Computed values

Compound	System	Functional	Remark	Result
hydroxylated hexagonal La2O3(0001), with 10.0 OH per nm²	C atom (in C4H10Al; bonded to 2 H, C and Al; one of 2 alike) of the adsorbed product of the step O-H* + AlEt3 → O-AlEt2* + C2H6, coverage 0.83 per nm²	PBEsol ΔSCF on r2SCAN+rVV10 geometries	its lab check passed, but had no case like this; one of several forms of this termination; the surface is metastable, as it has a lower form; the product may have lower forms; a little less sure, as it converged slowly	core-level C 1s binding energy (from the vacuum level of the adsorbate-free surface, calibrated to one measured line) 287.50 eV
bare tetragonal SrTiO3(001), SrO-ended	ordered monolayer of the phosphonic acid C8H19O3P (R-PO(OH)2 → RPO3H* + H*, R = octyl, H* on a surface anion)	rev-vdW-DF2	not checked against measurements; a small difference, which magnifies errors; at one density or more, protons moved, so the layer isn't quite the equation's product; at one density or more, includes a rearrangement of the surface	reaction energy per added molecule (on going from 2.20 to 3.30 per nm², negative if favourable) -2.5 eV